{"formula": "NiPt3Ge4", "sg": "Pm", "xc": "r2SCAN", "real part ε_1 of the complex permittivity for 633 nm light": 7.1, "imaginary part of the dielectric function at 633 nm": 22}
{"formula": "CrTa2O5N", "sg": "Pc", "xc": "r2SCAN+U", "electron effective mass for density of states calculations [m_0]": 1.4, "electron effective density of states (Nc) at room temperature [cm⁻³]": 4.2e+19, "energy offset of the next same-spin conduction band [eV]": 0.02, "effective hole mass [m_0]": 11, "DOS effective mass m*_DOS (holes) [m_0]": 8.8, "effective density of states at the valence band edge at room temperature [cm⁻³]": 6.5e+20}
{"formula": "C16H18O2S", "sg": "P21", "xc": "r2SCAN+rVV10", "mean Bader charge on carbon atoms [e]": 0.09, "mean Bader charge on hydrogen atoms [e]": 0.05, "mean Bader charge on oxygen atoms [e]": -1.16, "mean Bader charge on sulfur atoms [e]": -0.03}
{"formula": "La3Ni8Zn", "sg": "R3m", "xc": "r2SCAN", "d_NN(Ni–Ni) [Å]": 2.46, "NN Ni–Zn separation [Å]": 2.74, "NN La–Ni separation [Å]": 2.81}
{"formula": "Y3Ni4Ge4", "sg": "Immm", "xc": "r2SCAN", "small-sphere absorption in water over the 400–700 nm range [μm²/μm³]": 13, "small-sphere absorption in water over the 700–1350 nm range [μm²/μm³]": 5.4}
{"formula": "Cs2HgPdCl6", "sg": "I4/mmm", "xc": "r2SCAN+rVV10", "electron effective mass for density of states calculations [m_0]": 2.1, "electron effective density of states (Nc) at room temperature [cm⁻³]": 7.4e+19, "E_CB2 − E_CB1 [eV]": 1.88, "effective hole mass [m_0]": 1.1, "DOS effective mass m*_DOS (holes) [m_0]": 2.1, "effective density of states at the valence band edge at room temperature [cm⁻³]": 7.7e+19}
{"formula": "Tb2GeNbN5", "sg": "Cmc21", "xc": "r2SCAN shifted to the HSE06 gap", "remark": "4f levels left out", "calculated E_onset − E_g [eV]": 0.46, "direct-transition absorption onset at α = 10 × 10⁴ cm⁻¹ [eV]": 2.38, "589 nm absorption coefficient due to k-conserving transitions [per μm]": 7.1, "ideal solar conversion efficiency of a 0.5 micron thick PV cell without phonon-assisted absorption [%]": 21.1}
{"formula": "Mg5Al2", "sg": "C2/m", "xc": "r2SCAN", "mean Bader charge on magnesium atoms [e]": 1.23, "mean Bader charge on aluminum atoms [e]": -3.08}
{"formula": "ordered LaIn0.75Ga0.25", "sg": "P4/mmm", "xc": "r2SCAN", "reflectance dip wavelength [nm]": 630, "reflectance at the dip [%]": 58}
{"formula": "Fr3TlAs", "sg": "Cmcm", "xc": "r2SCAN+rVV10", "NN Tl–As separation [Å]": 2.78, "NN Fr–As separation [Å]": 3.68}
{"formula": "Sc2AsTe", "sg": "R3m", "xc": "r2SCAN", "luminous transmittance T_lum for a 10 nm thin film [%]": 35, "spectral width of the hyperbolic regime [eV]": 0.42, "mean ε2 over 800–2500 nm (interband only, no Drude term)": 5.9}
{"formula": "SrFeRhO6", "sg": "P312", "xc": "HSE06", "largest unsigned sphere-projected magnetic moment among iron sites [μB]": 2.69, "largest unsigned sphere-projected magnetic moment among rhodium sites [μB]": 0.96, "largest unsigned sphere-projected magnetic moment among oxygen sites [μB]": 0.11}
{"formula": "Hg4CdAs2I4", "sg": "P21", "xc": "r2SCAN+rVV10", "E above hull [meV per atom]": 0.0, "atomization energy per atom [eV atom⁻¹]": 1.80, "mass density [g/cm³]": 6.94, "spin-orbit-corrected formation energy per atom [eV atom⁻¹]": -0.323}
{"formula": "YGaF6", "sg": "C2/m", "xc": "r2SCAN+SOC", "spin splitting of the valence band [meV]": 0.00, "valence-band spin-splitting constant [eV Å]": 0.00, "spin splitting of the conduction band [meV]": 0.00, "k-linear conduction-band spin-splitting coefficient [eV Å]": 0.00}
{"formula": "Fr2TaAt6", "sg": "I4/mmm", "xc": "r2SCAN+rVV10 shifted to the HSE06 gap", "calculated E_onset − E_g [eV]": 1.21, "direct-transition absorption onset at α = 10 × 10⁴ cm⁻¹ [eV]": 2.38, "589 nm absorption coefficient due to k-conserving transitions [per μm]": 0.59, "ideal solar conversion efficiency of a 0.5 micron thick PV cell without phonon-assisted absorption [%]": 9.5}
{"formula": "V4W3Cr2", "sg": "C2/m", "xc": "r2SCAN", "small-sphere absorption in water over the 400–700 nm range [μm²/μm³]": 10, "small-sphere absorption in water over the 700–1350 nm range [μm²/μm³]": 4.3}
{"formula": "Ca2Ni3RhSn4", "sg": "P-4m2", "xc": "r2SCAN", "mean Bader charge on calcium atoms [e]": 1.42, "mean Bader charge on nickel atoms [e]": -0.59, "mean Bader charge on rhodium atoms [e]": -0.88, "mean Bader charge on tin atoms [e]": -0.05}
{"formula": "C10H6N6O3", "sg": "P-1", "xc": "r2SCAN+SOC", "spin splitting of the valence band [meV]": 0.00, "valence-band spin-splitting constant [eV Å]": 0.00, "spin splitting of the conduction band [meV]": 0.00, "k-linear conduction-band spin-splitting coefficient [eV Å]": 0.00}
{"formula": "iridarsenite (IrAs2)", "sg": "P21/c", "xc": "r2SCAN", "elastic constant C46 [GPa]": -28.7}
{"formula": "Mg3Zn2As4", "sg": "C2/m", "xc": "r2SCAN", "lightness (L*)": 67, "redness (a*)": 0.00, "color parameter b*": -6, "chroma C*": 6}
{"formula": "RuIr3Ga4", "sg": "Pmmm", "xc": "r2SCAN", "formation energy per atom [eV atom⁻¹]": -0.47}
{"formula": "LuPd2Si", "sg": "Pnma", "xc": "r2SCAN", "NN Pd–Si separation [Å]": 2.46, "NN Lu–Si separation [Å]": 2.90}
{"formula": "NaCr(SO4)2", "sg": "P-3", "xc": "r2SCAN+U shifted to the HSE06 gap", "long-wavelength refractive index": 1.68, "ε_∞": 2.82, "real part of the complex refractive index at 589 nm": 1.70, "long-wavelength refractive-index anisotropy": 0.016, "birefringence at 589 nm": 0.017, "Abbe number V_d": 46}
{"formula": "CaCd3O4", "sg": "Cmmm", "xc": "r2SCAN", "atomic volume [Å³/atom]": 13.2}